[PBE0-D3(BJ)/SMD//B3LYP-D4] the aqueous cleavage of the Si-H bond of Si(GeH3)F2-H (a cluster model of SiGe) by F⁻, 3 further explicit waters, etchant at 1 mol/L, associative path (remark: this method missed its lab check): G(reactant complex) − G(separated reactants) at 25 °C = 46.6 kJ/mol, relative free energy ΔG of the adduct IM1 at 25 °C (separated reactants taken as zero) = -7.1 kJ/mol, Gibbs energy of the second transition state relative to the separated reactants (Si-O forms and Si-F breaks, 25 °C) = 56.9 kJ/mol, Gibbs energy ΔG of the 2nd intermediate (addition complex) relative to the infinitely separated reactants at 25 °C = 23.8 kJ/mol, free-energy change at 25 °C on going from the isolated reactants to the third transition state (formation of the Si-F bond) = 67.4 kJ/mol, Gibbs free energy change for forming the third intermediate (adduct) from the isolated reactants at 25 °C = 22.8 kJ/mol
[ωB97M-V/C-PCM//B3LYP-D4] rupture of the silicon–oxygen bond of the low-k organosilicate model compound Si(CH₃)(OH)₂-OSiH₃ by the H₂F₃⁻ anion in an aqueous medium, explicit solvation by 3 further H2O, 1 mol dm⁻³ etchant, by an associative mechanism (remark: this method missed its lab check): G(reactant complex) − G(separated reactants) at 25 °C = 12.2 kJ/mol, Gibbs free energy difference ΔG at 25 °C of transition state 1 (Si-F formation accompanied by H transfer) with respect to the sum of the isolated reactants = 54.1 kJ/mol, relative free energy ΔG of the adduct IM1 at 25 °C (separated reactants taken as zero) = 30.4 kJ/mol, relative Gibbs energy of TS2 (hydrogen transfer, 25 °C, separated reactants as zero) = 48.6 kJ/mol, Gibbs energy ΔG of the 2nd intermediate (addition complex) relative to the infinitely separated reactants at 25 °C = 47.1 kJ/mol, relative Gibbs energy of transition state 3 (Si-O cleavage and 2 H transfers, separated reactants = 0, 25 °C) = 55.8 kJ/mol
[ωB97M-V/SMD//B3LYP-D4] the aqueous cleavage of the Zr-N bond of Zr(OH)3-NHZr(OH)3 (a cluster model of the oxidised surface of a nitride of Zr) by H2O2 (keeping its O-O bond), 3 further explicit waters, etchant at 1 mol/L, a path on which the metal first binds the new group (remark: this method missed its lab check; includes the metal's uptake of water; the metal may hold too few waters; forms with a further bridge, which can be much lower, were left out): G(reactant complex) − G(separated reactants) at 25 °C = -132.2 kJ/mol, Gibbs free energy of the first intermediate (bond intact, new non-water ligand on the metal) relative to the separated reactants at 25 °C = -146.3 kJ/mol, relative Gibbs energy of TS2 (2 H transfers, 25 °C, separated reactants = 0) = -89.7 kJ/mol, relative free energy of the bond-intact second intermediate bearing a new non-aqua ligand on the metal (25 °C, sum of isolated reactants set to zero) = -156.3 kJ/mol, Gibbs free energy of the third intermediate (bond intact, new non-water ligand on the metal) relative to the separated reactants at 25 °C = -158.4 kJ/mol, ΔG(separated reactants → product complex) at 25 °C = -195.2 kJ/mol
[LC-ωPBE-D3(BJ)/SMD//B3LYP-D4] aqueous cleavage of the Ge-H bond of GeH(GeH3)2-H (a cluster model of germanium) by HF2⁻ with NH4⁺, 1 M pre-complexed etchant, +3 explicit H2O, direct reaction, no adduct formed (remark: this method missed its lab check): G(reactant complex) − G(separated reactants) at 25 °C = 21.1 kJ/mol, Gibbs energy of the transition state relative to the separated reactants (2 Ge-F bonds form, Ge-H breaks and H transfer, 25 °C) = 134.2 kJ/mol, ΔG(separated reactants → product complex) at 25 °C = 28.5 kJ/mol
[ωB97M-V/C-PCM//B3LYP-D4] wet-etch step in which aqueous OH⁻ breaks the Ge-O bond of the GeO₂ cluster model Ge(OH)₃-OGe(OH)₃, explicit solvation by 3 further H2O, 1 mol dm⁻³ etchant, by an associative mechanism (remark: this method missed its lab check): G(reactant complex) − G(separated reactants) at 25 °C = -38.0 kJ/mol, Gibbs free energy difference ΔG at 25 °C of transition state 1 (Ge-O formation accompanied by H transfer) with respect to the sum of the isolated reactants = -18.8 kJ/mol, Gibbs free energy change for forming the intermediate adduct from the separated reactants at 25 °C = -52.7 kJ/mol, ΔG of TS2 vs. separated reactants (Ge–O cleavage, 25 °C) = -11.9 kJ/mol, ΔG(separated reactants → product complex) at 25 °C = -27.7 kJ/mol
[PBE0-D3(BJ)/SMD//B3LYP-D4] splitting of Si(OH)₃–CH₃ (a cluster mimicking low-k organosilica) at the Si–C bond by HF and H₃O⁺ acting together in water, 1 M pre-complexed etchant, +3 explicit H2O, associative route (remark: this method missed its lab check): G(reactant complex) − G(separated reactants) at 25 °C = 15.7 kJ/mol, free energy of activation from the separated reactants to the first transition state at 25 °C (Si–F bond formation with 3 hydrogen transfers) = 67.3 kJ/mol, Gibbs free energy change for forming the intermediate adduct from the separated reactants at 25 °C = 24.1 kJ/mol, G(TS2) − ΣG(isolated reactants) for Si–C breaking with 2 H transfers at 25 °C = 154.7 kJ/mol, ΔG(separated reactants → product complex) at 25 °C = -79.3 kJ/mol
[r2SCAN-D4/SMD//B3LYP-D4] the aqueous cleavage of the Si-O bond of Si(OSiH3)3-OH (a cluster model of SiO2) by H3PO4, 3 further explicit waters, etchant at 1 mol/L, associative path (remark: this method missed its lab check): G(reactant complex) − G(separated reactants) at 25 °C = 13.7 kJ/mol, Gibbs free energy of the first transition state (Si-O bond formation) relative to the separated reactants at 25 °C = 53.0 kJ/mol, relative free energy ΔG of the adduct IM1 at 25 °C (separated reactants taken as zero) = 46.5 kJ/mol, relative Gibbs energy of TS2 (hydrogen transfer, 25 °C, separated reactants as zero) = 60.1 kJ/mol, Gibbs energy ΔG of the 2nd intermediate (addition complex) relative to the infinitely separated reactants at 25 °C = 54.3 kJ/mol, ΔG(TS3, Si–O cleavage) vs. separated reactants at 25 °C = 58.3 kJ/mol
[LC-ωPBE-D3(BJ)/SMD//B3LYP-D4] aqueous cleavage of the Si-H bond of SiH(SiH3)2-H (a cluster model of silicon) by HF with acetic acid, 1 M pre-complexed etchant, +3 explicit H2O, associative route (remark: this method missed its lab check): G(reactant complex) − G(separated reactants) at 25 °C = 29.4 kJ/mol, Gibbs free energy change for forming the intermediate adduct from the separated reactants at 25 °C = 84.9 kJ/mol, ΔG(separated reactants → product complex) at 25 °C = -28.4 kJ/mol